Computed values

GGA-PBE predicts that PrMn10Si2 [P4/nmm] (remark: 4f levels left out) has a calculated gap between occupied and unoccupied bands at the sampled k-points (may overestimate the band gap, reported as 0 below 0.1 eV) of 0.00 eV. PBE+U gives VReO3F2 [Cmcm] a calculated gap between occupied and unoccupied bands at the sampled k-points (may overestimate the band gap, reported as 0 below 0.1 eV) of 0.00 eV. GGA-PBE gives Zr2NbCo [I-42m] a calculated gap between occupied and unoccupied bands at the sampled k-points (may overestimate the band gap, reported as 0 below 0.1 eV) of 0.00 eV. PBE+U gives EuTl3Sb2As [P63/mmc] a calculated gap between occupied and unoccupied bands at the sampled k-points (may overestimate the band gap, reported as 0 below 0.1 eV) of 0.00 eV.